Calculated properties

Q: What does RPBE on r2SCAN+rVV10 geometries give for a shorted capacitor of tetragonal (P4mm) PbZr0.5Ti0.5O3 (001) between Ir(001) electrodes (16 cation planes thick, ending in (Zr,Ti)O2 below and PbO above, ordered alloy, fcc Ir strained to fit the film, abrupt single-domain model) (remark: not checked against measurements)?
A: The energy difference between the polarities (polarized up minus down) is -1.56 J/m².

Q: What does PBEsol on r2SCAN+rVV10 geometries give for a shorted capacitor of tetragonal (P4mm) PbZr0.5Ti0.5O3 (001) between Ir-ended IrAl(001) electrodes (16 cation planes thick, ending in (Zr,Ti)O2 below and PbO above, ordered alloy, CsCl-type IrAl strained to fit the film, abrupt single-domain model) (remark: not checked against measurements; the electrode is strained by up to 5.7%; an energy is sensitive to the k-mesh)?
A: The energy difference between the polarities (polarized up minus down) is -0.57 J/m².

Q: What does PBEsol on r2SCAN+rVV10 geometries give for a hexagonal wurtzite AlN(0001) slab between the Ti-terminated (111) surfaces of two TiN electrodes shorted together (8 cation planes thick, rock-salt TiN strained to fit the film, abrupt single-domain model, with 1/3 N removed for each outermost cation at its top interface) (remark: not checked against measurements)?
A: The energy difference between the polarities (polarized up minus down) is 0.14 J/m².

Task: estimate the LDA on r2SCAN+rVV10 geometries result for a shorted capacitor of wurtzite AlN (0001) between Ru(0001) electrodes (8 cation planes thick, hcp Ru strained to fit the film, abrupt single-domain model, with 1/3 H added for each outermost cation at its top interface) (remark: not checked against measurements).
Answer: energy difference between the polarities (polarized up minus down) -0.40 J/m²

Task: estimate the PBEsol with a finer k-mesh on r2SCAN+rVV10 geometries result for a shorted Hf₀.₅Zr₀.₅O₂-based FeCAP (Pca21 phase, (111) orientation) with Pt(111) electrodes (6 cation planes thick, ordered alloy, fcc Pt strained to fit the film, abrupt single-domain model, polarization counted from cubic fluorite, with 1 O added for each outermost cation at its top interface) (remark: not checked against measurements; an electrode reconstructed; an energy is sensitive to the k-mesh).
Answer: energy difference between the polarities (polarized up minus down) -0.30 J/m²